First-principles data

AlInS3 [R-3, #148]; WC; E_f -0.88 eV per atom
CrLaSi2O7 [Cmme, #67]; PBE+U; E_f -3.14 eV per atom
Lu2Si2O7 [Fd-3m]; DFT (PBEsol); E_f -3.24 eV per atom
Th2SbPTe2 [P-4m2]; PBEsol+SOC (remark: doubtful: it includes the strain energy of another functional's geometry); E_f -1.07 eV per atom